## diamond cubic Si (Fd-3m), Mn on Si's site, net spin 4 μB at charge -1 and 5 μB at charge -2
DFT (r2SCAN) results
remark: one charge would lose its carrier to a band
generalized coordinate change ΔQ, charge states -1/-2: 1.45 amu^½ Å
largest atom displacement on changing charge state, -1/-2: 0.08 Å

## amorphous oxide with a metal composition of In:Ga:Zn = 3:2:1, O atom (bonded to 1 In, 1 Ga and 1 Zn; 2.90 Å from the defect) at an O vacancy holding one H (charge +1; as H on metal; the missing O was bonded to 2 In and 2 Ga; nearest metals Ga at 2.1 Å, In at 2.2 Å, In at 2.2 Å, Ga at 2.4 Å and In at 3.5 Å)
HSE06 on r2SCAN geometries results
remark: such values missed their lab check; a learned potential made the glass
NQCC C_Q for ¹⁷O: 4.79 MHz

## gaseous CrO2(OH), name: hydroxodioxochromium
r2SCAN-D4//ωB97X-D3(BJ) results
remark: not checked against measurements; the double hybrid and the other functionals disagree
vertical ionization potential: 10.28 eV
adiabatic ionization energy (AIE): 9.99 eV
vertical electron affinity EA_v: 1.80 eV
AEA: 2.29 eV

## perovskite phase of CaTiO₃, (111) film at +2% biaxial strain, space group Pc, pseudocubic axes a ≤ b ≤ c, single domain at 0 K and fixed strain
DFT-PBEsol results
remark: the same calculation in r2SCAN+rVV10 missed its lab check; seems to include a switch that may be irreversible; the cell is polar, so this may be a frozen ferroelectric's response; r2SCAN+rVV10 missed a lab check of how strain shifts anatase's soft mode; r2SCAN+rVV10 overestimates undoped CaTiO3's permittivity
induced out-of-plane polarisation at a field of 1 MV/cm, in the softer sense: 26.90 μC/cm2
stored energy density at an out-of-plane field of 1 MV/cm in the softer direction: 11.85 J/cm³

## bare Ru(0001), surface Ru atom (bonded to 9 Ru, and to O of the adsorbate; level with the adsorbate-free surface's top heavy atom) beside intact adsorbed EtCOOH, coverage 0.99 per nm²
r2SCAN+rVV10 results
shortest Ru-Ru bond distance: 2.60 Å
longest Ru–Ru bond length: 2.73 Å
Ru–O bond length to the adsorbate: 2.14 Å

## gaseous HfI4 in the saturated vapor over solid HfI4, chain structure, space group C2/c, 4 formula units per primitive cell
r2SCAN-D4//rev-vdW-DF2 results
remark: the same calculation in rev-vdW-DF2 missed its lab check on differences between like compounds; melting and decomposition are ignored; the crystal's vibrations may need more k-points
mole fraction at T(P_vap = 1 Torr): 1

## a free-standing (101) film of 8 cation layers cut from polar orthorhombic (Pca21) ZrO2, polar axis c, at -1.5% biaxial strain, bare, faces named by its polarization as cut
r2SCAN on r2SCAN+rVV10 geometries results
remark: not checked against measurements; the film left that phase as it relaxed, and what it became depends on the search
slab excess energy over the equally strained bulk, divided by the combined area of both faces: 1.802 J m-2
total energy minus that of the strain-free bulk P21/c structure: 579.5 meV per cation
vacuum level on the side the polarization points toward minus that on the opposite side: 0.01 eV

## m-Hf₀.₅Zr₀.₅O₂ (010) slab in vacuum (P21/c, 6 cation layers), alternating Hf and Zr planes, 2 O adsorbed as peroxide on each surface per 27 Å² cell
r2SCAN+rVV10 results
remark: not checked against measurements; rough
energy of an S = 1 state with respect to the S = 0 state: 4.1 eV

## zinc blende GaAs (F4̄3m, No. 216), Ga-site Co, defect density 1e20 cm-3, -1 charge state, 3 unpaired spins, electron-phonon scattering not included
HSE06 (partly with r2SCAN force constants) + T-matrix and Boltzmann transport results
remark: the same calculation in r2SCAN missed its lab check on dopants that give free carriers; the defect's scattering is probably a little low; leaves out scattering by the defect's spin or reorientation; the change in the bonds probably reaches beyond the atoms calculated
avg. phonon-defect relaxation rate 1/τ_def (f = 0.5 THz): 0.012 ns⁻¹
avg. phonon-defect relaxation rate 1/τ_def (f = 1 THz): 0.21 ns⁻¹
avg. phonon-defect relaxation rate 1/τ_def (f = 1.5 THz): 1.4 ns⁻¹
avg. phonon-defect relaxation rate 1/τ_def (f = 2 THz): 7.4 ns⁻¹
avg. phonon-defect relaxation rate 1/τ_def (f = 3 THz): 6.5 ns⁻¹
avg. phonon-defect relaxation rate 1/τ_def (f = 4 THz): 3.0 ns⁻¹

## amorphous oxide with a metal composition of In:Ga:Zn = 1:1:2, O atom (bonded to 1 In, 1 Ga and 1 Zn; 3.74 Å from the defect) at interstitial H (charge -1; as a hydroxyl; nearest metals Ga at 2.3 Å, Zn at 2.4 Å, Zn at 2.5 Å, Ga at 2.6 Å and In at 2.8 Å)
HSE06 on r2SCAN geometries results
remark: such values missed their lab check; a learned potential made the glass; metals trap two of the electrons, and in HSE06 such forms are almost never as stable as charge +1; includes a lasting rearrangement of the glass
NQCC C_Q for ¹⁷O: 6.01 MHz

## an isolated pair of neutral Cr and Fe atoms, lowest electronic state found, relative to the separate atoms
scalar-relativistic MP2 results
remark: not checked against measurements
pair potential V(r) at r = 0.6 Å: 535.4 eV
pair potential V(r) at r = 0.7 Å: 283.1 eV
pair potential V(r) at r = 0.8 Å: 157.1 eV
pair potential V(r) at r = 0.9 Å: 87.98 eV
pair potential V(r) at r = 1.8 Å: 1.575 eV
pair potential V(r) at r = 2 Å: 0.308 eV

## adsorbed CH₃CH(CH₂)NC(CH₃)O on Co(0001)
rev-vdW-DF2 results
length of the longest C-N bond within the adsorbed species: 1.49 Å
intra-adsorbate C–O bond length: 1.27 Å

## gaseous Ir(SiH3)(CO)⁻, doublet, anion of: carbonyl(silyl)iridium
ωB97X-D3(BJ) results
zero-point energy: 0.854 eV
lowest vibrational frequency in the harmonic approximation: 8 cm-1
highest harmonic frequency ω_max: 2077 cm-1

## Ti(cyclo[CCHCHCHCH]) adsorbed on Si-terminated C54-TiSi2(111) precovered with 8.8 Si per nm², surface cell area 1.36 nm²
r2SCAN+rVV10//rev-vdW-DF2 results
remark: the same calculation in rev-vdW-DF2 missed its lab check on clean surfaces
formation energy w.r.t. Ti(s) + CH₄(g) + H₂(g): 3.77 eV
change in adsorbate binding energy from the clean surface (positive = weakened, negative = strengthened): -0.84 eV

## TiO₂ in the rutile structure with Ga on 2 of the Ti sites and 1 O site left vacant in 8 formula units, single-domain epitaxial (001) film at 0 K, biaxial strain of 0%, fixed cell, most stable of the arrangements tested, Cm phase, ideal rutile frame with a ≤ b
r2SCAN+rVV10 with PBEsol's Born charges and ε∞ results
remark: this method missed its lab check; functionals disagree on whether it's polar; undoped rutile TiO2 comes out much too soft
large-signal out-of-plane permittivity over ±1 MV/cm: 54.6
electric-field-induced polarisation at 1 MV/cm along the stiffer of the two film-normal directions: 4.63 μC/cm2
out-of-plane energy storage density at 1 MV/cm (stiffer polarity): 2.28 J/cm³

## beta-Si₃N₄, Si-site Bi, M_tot = 1 μ_B at q = 0, M_tot = 0 μ_B at q = -1, metastable state at q = -1
HISS results
remark: one charge is never the lowest (negative U)
generalized coordinate change ΔQ, charge states 0/-1: 3.26 amu^½ Å
largest atom displacement on changing charge state, 0/-1: 0.25 Å